Simulation summary

crystal & space group & case & theory & result \\
\hline
Sr2V3O9 & Cc & - & r2SCAN+U+rVV10 & atomic volume 13.0 Å³/atom \\
Hf$_{4}$N$_{3}$ & R3m & interstitial silicon atom & DFT (r2SCAN) & Si binding energy (one added atom) -1.03 eV; partial atomic volume of a single added Si atom 16.8 Å3; total magnetic moment of the cell with one extra Si atom relative to the pristine cell -4.71 μ_B \\
Be$_{4}$V & I4/mmm & (101) slab & DFT (r2SCAN) & electron work function 4.52 eV \\
TbB & R$\bar{3}$m & (01$\bar{1}$8) slab & r2SCAN+D4 & electron work function 2.75 eV \\
Hg$_{27}$AsS$_{26}$ & F$\bar{4}$3m & - & HSEsol & ρ$_{calc}$ 7.75 g/cc; energy relative to competing phases 24 meV/atom \\
W$_{3}$TaB$_{4}$ & Pmm2 & - & DFT-PBEsol & atomic volume 10.4 Å³/atom \\
ReIn$_{17}$Se$_{27}$ & P1 & - & r2SCAN+rVV10 & magnetic moment per atom 0.00 Bohr magnetons per atom \\
AlMnTa & Cmcm & - & DFT (r2SCAN) & ΔE$_{f}$ -0.32 eV atom⁻¹ \\